First-principles data

V2Pt9Ga in P4/mmm by LDA -> density of states N(E) averaged over approximately E_F ± 0.4 eV 0.910 states/eV per atom, spin polarization near E_F 41.86 %, maximum site-projected spin moment 0.942 Bohr magnetons
In5S8 in I-4m2, Cd substituting for In (4-fold site), 1 in 10 by HISS -> density of states N(E) averaged over approximately E_F ± 0.4 eV 0.718 states/eV per atom
Zr4GaSnN2 in P-6m2, neutral N vacancy, 32-atom cell by PBEsol -> density of states N(E) averaged over approximately E_F ± 0.4 eV 0.501 states/eV per atom
rhombohedral MgIn8Bi6 in R-3, lead-on-bismuth substitution, 1 of 12 replaced by BEEF-vdW -> density of states N(E) averaged over approximately E_F ± 0.4 eV 0.454 states/eV per atom
hexagonal YPd3Al2 in P63/mmc by r2SCAN+SOC -> density of states N(E) averaged over approximately E_F ± 0.4 eV 0.414 states/eV per atom
orthorhombic ScTiCu4Al2 in Fddd, neutral copper monovacancy, 32 atoms per supercell by r²SCAN -> density of states N(E) averaged over approximately E_F ± 0.4 eV 0.322 states/eV per atom
L12 titanium trialuminide in Pm-3m, copper-on-titanium substitution, 1 of 8 replaced by LDA -> density of states N(E) averaged over approximately E_F ± 0.4 eV 0.491 states/eV per atom
trigonal ordered NbWSe0.5Te3.5 in P3m1 by rev-vdW-DF2 -> density of states N(E) averaged over approximately E_F ± 0.4 eV 0.529 states/eV per atom
GeSi7C7Sn in Cm, neutral Si-on-C antisite (site 2 of 7), 48-atom cell by HSE06 -> density of states N(E) averaged over approximately E_F ± 0.4 eV 0.066 states/eV per atom
tetragonal LaRh2GaGe in I4mm, indium-on-gallium substitution, 1 of 5 replaced by PBEsol -> density of states N(E) averaged over approximately E_F ± 0.4 eV 0.507 states/eV per atom
Hf4Bi2SbP in P-3m1, Ag substituting for Sb, 1 in 4 by PBEsol -> density of states N(E) averaged over approximately E_F ± 0.4 eV 0.431 states/eV per atom
cubic Mg3Gd in Fm-3m, neutral magnesium monovacancy (next to 4 Gd and 4 Mg), 32 atoms per supercell by PBEsol (remark: not the ground state) -> density of states N(E) averaged over approximately E_F ± 0.4 eV 1.544 states/eV per atom, spin polarization near E_F -64.14 %, maximum site-projected spin moment 7.115 Bohr magnetons
hexagonal Ta8B15P in P-6m2 by rSCAN -> density of states N(E) averaged over approximately E_F ± 0.4 eV 0.330 states/eV per atom
monoclinic In4Al2N3P3 in Cm by HSE06 -> density of states N(E) averaged over approximately E_F ± 0.4 eV 0.064 states/eV per atom
orthorhombic BaSr3RhAu in Pmm2 by PBEsol -> density of states N(E) averaged over approximately E_F ± 0.4 eV 0.502 states/eV per atom
trigonal HfZr2TaN4 in P3m1, neutral zirconium monovacancy (site 1 of 2), 32 atoms per supercell by r2SCAN+SOC -> density of states N(E) averaged over approximately E_F ± 0.4 eV 0.221 states/eV per atom
hexagonal HfTa2AlC2 in P63/mmc, boron-on-carbon substitution, 1 of 16 replaced by r²SCAN -> density of states N(E) averaged over approximately E_F ± 0.4 eV 0.259 states/eV per atom
trigonal BaAlP2O8 in P-3m1 by r2SCAN+D4 -> density of states N(E) averaged over approximately E_F ± 0.4 eV 0.496 states/eV per atom
hexagonal NbAu2 in P6/mmm, platinum-on-gold substitution, dopant: Pt, 3.12% by PBEsol -> density of states N(E) averaged over approximately E_F ± 0.4 eV 0.385 states/eV per atom
HfTi3Al2 in P-3m1, Zr substituting for Ti (14-fold site), 16.7% Zr by HSE06 -> density of states N(E) averaged over approximately E_F ± 0.4 eV 0.698 states/eV per atom
tetragonal Ba2RhAgN in P4/mmm by r²SCAN -> density of states N(E) averaged over approximately E_F ± 0.4 eV 0.389 states/eV per atom
rhombohedral ordered Zr0.4Ti0.6C in R-3m, neutral titanium antisite on the zirconium site, 40 atoms per supercell by r2SCAN+D3(BJ)-ATM -> density of states N(E) averaged over approximately E_F ± 0.4 eV 0.144 states/eV per atom
tetragonal Ta5VSn2 in P-4m2, indium-on-tin substitution, 1 of 8 replaced by MS1 -> density of states N(E) averaged over approximately E_F ± 0.4 eV 1.068 states/eV per atom
TiRh3 in Pm-3m, Pd substituting for Rh, 1 in 24 by rev-vdW-DF2 -> density of states N(E) averaged over approximately E_F ± 0.4 eV 0.860 states/eV per atom
tetragonal BaCaMg in I4mm, zinc-on-magnesium substitution, 1 of 9 replaced by AM05 -> density of states N(E) averaged over approximately E_F ± 0.4 eV 1.103 states/eV per atom
monoclinic Ca3Pt2Rh2Ge4 in C2/m, indium-on-germanium substitution (3-fold site), 1 of 12 replaced by r²SCAN -> density of states N(E) averaged over approximately E_F ± 0.4 eV 0.387 states/eV per atom
tetragonal LaRhGa4Si2 in P4/mmm by PBEsol -> density of states N(E) averaged over approximately E_F ± 0.4 eV 0.362 states/eV per atom, G_VRH 37.78 GPa, Hill-averaged Young's modulus 100.9 GPa, C11 145.5 GPa, C12 79.04 GPa, C13 80.46 GPa
tetragonal La12Y3In in P4/mmm by r²SCAN -> density of states N(E) averaged over approximately E_F ± 0.4 eV 1.391 states/eV per atom
rhombohedral Sr4Pt2Pd in R-3m by r2SCAN+SOC -> density of states N(E) averaged over approximately E_F ± 0.4 eV 0.299 states/eV per atom
monoclinic Pd5AuAl6 in P2/m, neutral gold antisite on the palladium site (site 2 of 3), 24 atoms per supercell by HSE06 -> density of states N(E) averaged over approximately E_F ± 0.4 eV 0.204 states/eV per atom
tetragonal Cu9ZnGa2 in P4/mmm, neutral copper monovacancy (site 2 of 4), 48 atoms per supercell by PBEsol -> density of states N(E) averaged over approximately E_F ± 0.4 eV 0.299 states/eV per atom
monoclinic MgSc4AgZn2 in C2/m by r²SCAN -> density of states N(E) averaged over approximately E_F ± 0.4 eV 0.772 states/eV per atom